Neutral interstitial B in CoFe in P4mm (32-atom cell, Co-rich) was studied in r2SCAN meta-GGA, where its formation enthalpy equals 1.74 eV. The neutral Al vacancy (next to 3 Ag and 9 Al) in Ag₃Al₅ in P2/m (32-atom cell, Ag-rich) was studied in PET-MAD-S 1.6 (machine-learned potential), where its formation enthalpy equals 0.78 eV. Within r2SCAN meta-GGA, the neutral Fe vacancy (next to 3 Fe, 1 Mn and 8 Ni) in MnFe₃Ni₄ in P2/m (32-atom cell, from the pure elements) (remark: doubtful: it includes the strain energy of another functional's geometry) is found to have a formation enthalpy of 1.78 eV. Neutral Ag on the Te site (4-fold site) in V₄AgTe₈ in I4̄m2 (26-atom cell, from the pure elements) was studied in DFT (PBEsol), where its formation enthalpy equals 1.80 eV.